First-principles data

Task: estimate the HSE06 result for Mg on Si's site next to P on Si's site in 4H-SiC [P63mc] (4H polytype, charge +1, spin 1, on the quasi-cubic site of Si and the quasi-cubic site of Si, about C1 symmetry, nucleus: P with 4 C at 1.75 to 1.83 Å, part of the defect, 3.79 Å from the atom with the most spin) (remark: the isotropic part lacks core polarization).
Answer: isotropic ³¹P hyperfine coupling a -3.76 MHz and axial ³¹P hyperfine coupling b (A∥ = a + 2b) 0.41 MHz

Q: What does optB88-vdW//rev-vdW-DF2 give for atomic N coadsorbed with acetylacetonate on Rh(111) (acac preadsorbed at 1.9 per nm²) (1.57 nm² cell, acac: acetylacetonate) (remark: the same calculation in rev-vdW-DF2 missed its lab check on clean surfaces)?
A: The formation energy (against NH3(g) and H2(g)) is 0.35 eV.

Q: What does rev-vdW-DF2 give for a supported Nb_6 cluster on bare GaN(101̄0) (without surface reaction) (remark: the same calculation in r2SCAN+rVV10 missed its lab check; a larger cell may hold a lower, longer shape; rests on an intact structure that is metastable against reacting with the surface; the flat form isn't level)?
A: The energy of the heaped or upright form less the flat-lying form is 0.61 eV.

Task: estimate the PBEsol on HSE06 geometries result for Ag(Hf) in monoclinic hafnium oxide [P2₁/c] (charge 0, spin 1/2, about C1 symmetry, nucleus: Ag with 4 O at 1.94 to 2.01 Å, part of the defect, 3.0 Å from the atom with the most spin) (remark: transition-metal guests' couplings missed their lab check).
Answer: isotropic ¹⁰⁷Ag hyperfine coupling a -1.44 MHz and axial ¹⁰⁷Ag hyperfine coupling b (A∥ = a + 2b) -0.60 MHz

Q: What does r2SCAN give for an O atom (neighbours Ga at 1.83 Å (which has 4 O), Ga at 2.00 Å (4 O), In at 2.22 Å (6 O); 5.35 Å from the defect) at an O vacancy holding one H (charge 0; as H on metal; the missing O was bonded to 1 Ga and 3 Zn; nearest metals Zn at 1.5 Å, Ga at 2.0 Å, Zn at 2.5 Å, Ga at 3.1 Å and Zn at 3.1 Å) in amorphous In-Ga-Zn oxide (In:Ga:Zn = 1:3:6) (remark: a learned potential made the glass; this form is never the stable one in HSE06)?
A: The net s spin on the atom (in its PAW sphere) is 0.004 electrons and the net p spin on the atom (in its PAW sphere) is 0.052 electrons.

Task: estimate the r²SCAN on PBEsol geometries result for a random distribution of interstitial hydrogen in scandium trialuminide (Al₃Sc) [Pm3̄m] (c = 12.0/100 per lattice site, initialized at the position found in a DFT site search) (remark: the interstitials may not be on their most stable site).
Answer: change in energy per interstitial (if begun instead on the site that a learned potential chose) -0.03 eV

Task: estimate the RPBE result for nickel (Ni) [Fm3̄m] (fully relaxed (001)[110] shear deformation) (remark: past the first instability in PBEsol).
Answer: true shear stress (at 17.5% shear strain) 14.8 GPa, true shear stress (at 21% shear strain) 15.6 GPa, true shear stress (at 22.9% shear strain) 15.7 GPa, true shear stress (at 24.5% shear strain) 15.6 GPa, true shear stress (at 26.2% shear strain) 15.3 GPa and true shear stress (at 28% shear strain) 14.9 GPa

Task: estimate the r²SCAN with a full core hole result for an O atom (neighbours Ga at 1.84 Å (which has 4 O), In at 2.10 Å (4 O), In at 2.14 Å (4 O); 3.48 Å from the defect) at an O vacancy (charge 0; the missing O was bonded to 3 In and 1 Zn; nearest metals In at 1.7 Å, Zn at 2.0 Å, In at 2.5 Å, In at 2.9 Å and In at 2.9 Å) in low-density amorphous InGaZnO₄ (5.53 g/cm³) (1 eV broadening, energies calibrated against the measured ZnO peak) (remark: such values missed their lab check; a learned potential made the glass).
Answer: onset of the O K-edge absorption (where the cross-section reaches 0.25 Mb) 531.69 eV, centroid of the O K-edge absorption (over 528 to 548 eV) 538.34 eV, peak energy of the O K-edge absorption (1st of 3 peaks) 533.0 eV, peak energy of the O K-edge absorption (2nd of 3 peaks) 534.7 eV and peak energy of the O K-edge absorption (3rd of 3 peaks) 538.7 eV

Task: estimate the HSE06 result for substitutional N on the O site near the interface of Al₂O₃ on GaN(0001) (1.8 Å deep in a-Al₂O₃ on N-face GaN (0001̄), interface 2, 3 Al neighbours) (remark: one site in one model; a metastable level; includes a wider rearrangement of the stack; this method missed its lab check).
Answer: transition level above valence band of GaN (+2/+1) 0.58 eV, transition level below conduction band of GaN (+2/+1) 2.63 eV, transition level above valence band of amorphous Al2O3 (+2/+1) 1.84 eV and transition level below conduction band of amorphous Al2O3 (+2/+1) 3.60 eV

Task: estimate the TASK result for Mg_Ga with added H near the a-SiO₂/a-InGaZnO₄ interface (a-InGaZnO₄ side of interface 1, d = 2.7 Å) (remark: one site in one model; one charge is only metastable; the glass itself may hold the carrier; the same calculation in HSE06 missed its lab check).
Answer: transition level above valence band of amorphous InGaZnO4 (+1/0) -0.48 eV

Task: estimate the r²SCAN+rVV10 result for the band of the antisymmetric Si-C stretch of CH3 bonded to Si (mixed with the rock of CH3 bonded to Si; 2 modes per cell) at the reacting site before the step SiMe3* → SiMe2* + Me* (earlier: SiMe3(NMe2) dissociates at its bond to NMe2) on clean (111) surface of aluminum (cell area 1.1 nm²) (remark: not checked against measurements).
Answer: infrared intensity (per cell, field normal to the surface) 1.3 km/mol

Q: What does HSE06-D3(BJ)//r²SCAN+rVV10 with a CCSD(T) cluster correction give for the etch step (*N)2(*NH)SiCl + HF(g) → (*N)2(*NH)SiF + HCl(g) (HF replacing Cl) on (0001) face of beta-Si₃N₄ carrying 6.0 NH₂ and 6.0 NH groups per square nanometer (1.50 nm² surface cell) (remark: not checked against measurements)?
A: The adsorption energy before reaction (negative if bound) is -0.76 eV.